Calculated properties

Rb<sub>2</sub>AuI (space group R-3m, no. 166) was studied in DFT-LDA (remark: doubtful), where its electron band mass equals 0.35 mₑ. Be<sub>2</sub>ZnCd<sub>3</sub>Te<sub>6</sub> (space group P1, no. 1) was studied in GGA-PBEsol, where its electron band mass equals 0.12 mₑ. Mg<sub>4</sub>InGaBi<sub>2</sub>N<sub>8</sub> (space group Pm, no. 6) was studied in r²SCAN, where its electron band mass equals 0.12 mₑ. B<sub>5</sub>PAsSb<sub>3</sub> (space group R3m, no. 160) was studied in r²SCAN, where its electron band mass equals 0.32 mₑ. LiLuSTe (space group P3m1, no. 156) was studied in HISS (remark: doubtful), where its electron band mass equals 0.62 mₑ. Ba<sub>2</sub>ZnH<sub>6</sub> (space group P-3m1, no. 164) was studied in revTPSS, where its electron band mass equals 0.38 mₑ. Within DFT-LDA, SrIn<sub>2</sub>P<sub>2</sub> (space group R-3m, no. 166) (remark: doubtful: the gap is so narrow that the bands may be inverted) is found to have an electron band mass of 0.05 mₑ. GaAl<sub>2</sub>P<sub>2</sub>N (space group Imm2, no. 44) was studied in r²SCAN, where its electron band mass equals 0.26 mₑ. Pb<sub>4</sub>Hg<sub>2</sub>Se<sub>4</sub>TeS (space group Cm, no. 8) was studied in r²SCAN (remark: doubtful: the gap is so narrow that the bands may be inverted), where its electron band mass equals 0.22 mₑ. Within GGA-PBEsol, ScHf<sub>2</sub>NbO<sub>8</sub> (space group I-4, no. 82) is found to have an electron band mass of 1.87 mₑ. Within mBEEF, ordered In0.25Ga0.25Al0.5Sb0.25As0.75 (space group #8) is found to have an electron band mass of 0.08 mₑ. Cu<sub>4</sub>TaNb<sub>3</sub>O<sub>12</sub> (space group C2, no. 5) was studied in r²SCAN (remark: doubtful: two programs disagree under PBEsol), where its electron band mass equals 2.26 mₑ. Al<sub>4</sub>ZrTiO<sub>10</sub> (space group Amm2, no. 38) was studied in BEEF-vdW, where its electron band mass equals 4.05 mₑ. palladium dioxide (PdO<sub>2</sub>) (space group P6<sub>3</sub>mc, no. 186) was studied in DFT-LDA, where its electron band mass equals 0.75 mₑ. Be<sub>6</sub>S<sub>5</sub>O (space group P31m, no. 157) was studied in GGA-PBEsol, where its electron band mass equals 0.50 mₑ. Within r²SCAN, Ba<sub>2</sub>SrAs<sub>2</sub> (space group P-3m1, no. 164) is found to have an electron band mass of 0.42 mₑ. In<sub>2</sub>B<sub>2</sub>O<sub>4</sub>SeS (space group Cm, no. 8) was studied in DFT-LDA, where its electron band mass equals 0.35 mₑ. aluminium niobate (AlNbO<sub>4</sub>) (space group P2<sub>1</sub>2<sub>1</sub>2, no. 18) was studied in MS1 (remark: doubtful), where its electron band mass equals 1.34 mₑ. Within r2SCAN+D3(BJ), CsRbHfCl<sub>2</sub>I<sub>4</sub> (space group Cm, no. 8) (remark: doubtful) is found to have an electron band mass of 1.37 mₑ. AgZn2InSe4 (space group I-42m) was studied in r²SCAN, where its electron band mass equals 0.10 mₑ. Within GGA-PBEsol, BaCaLa2O5 (space group Immm) is found to have an electron band mass of 0.77 mₑ. Within r²SCAN, ordered Ga<sub>0.2</sub>Al<sub>0.8</sub>As (space group I-4, no. 82) (remark: doubtful) is found to have an electron band mass of 0.32 mₑ. Within SG4, ordered Mg<sub>0.8</sub>Cd<sub>0.2</sub>O (space group C2/m, no. 12) is found to have an electron band mass of 0.30 mₑ. Sr4PbS5 (space group I4/mmm) was studied in r²SCAN, where its electron band mass equals 0.24 mₑ.